Simulation summary

| formula | space group | system | functional | remark | result |
|---|---|---|---|---|---|
| SrMg₅Pd₂ (0 1 0) surface | Immm, No. 71 | 12.2 Å thin film | WC | doubtful: it includes the strain energy of another functional's geometry | E_surf 0.9 J/m^2 |
| Nb₂VNi | Ama2, No. 40 | - | SevenNet-0 (machine-learned potential) | - | isotropic aggregate V_S 2.424 km/s; Debye characteristic temperature from elastic data 328.1 K |
| ordered HfBr₂.₅I₀.₅ | Amm2, No. 38 | - | rVV10 | - | density of states N(E) averaged over approximately E_F ± 0.4 eV 0.494 states/eV per atom |
| MoCuAl4 | P4/mmm | (101) surface, 6.7 Å film | hybrid DFT (HSE06) | doubtful: the cells may differ in a second way, such as a distortion that only some of them made, so their differences needn't come from the stated change | density of states N(E) averaged over approximately E_F ± 0.2 eV 0.443 states/eV per atom |
| ordered MgHf₀.₅Zr₀.₅Sb₂ | P2/m, No. 10 | - | DFT (PBEsol) | - | volume per atom 25 A^3/atom |
| Y₂AgSe (0 0 1) surface | Cmcm, No. 63 | 4.1 Å thin film | DFT (r2SCAN) | - | avg. NN distance r_NN 2.839 angstrom; film thickness (nucleus to nucleus) 2.547 angstrom; shortest interatomic contact 2.772 angstrom |
| Nb₂In₅ | P4/mbm, No. 127 | - | hybrid DFT (HSE06) | - | density of states N(E) averaged over approximately E_F ± 0.4 eV 0.344 states/eV per atom |
| Zr₂Rh₂Ag (1 0 0) surface | P4/mbm, No. 127 | 3.7 Å thin film | SevenNet-l3i5 (machine-learned potential) | - | E_surf 1.6 J/m^2 |